{"compound": "4H-SiC", "space_group": "P63mc", "system": "interstitial Si, 4H polytype, charge +2", "method": "r2SCAN", "remark": "such values missed their lab check", "initial-state C 1s binding-energy shift from the perfect crystal (mean over 3 atoms 1.9 Å from the defect's centre) [eV]": 2.25, "initial-state C 1s binding-energy shift from the perfect crystal (mean over 3 atoms 2.7 Å from the defect's centre) [eV]": 0.84, "initial-state C 1s binding-energy shift from the perfect crystal (mean over 3 atoms 3.6 Å from the defect's centre) [eV]": 0.96}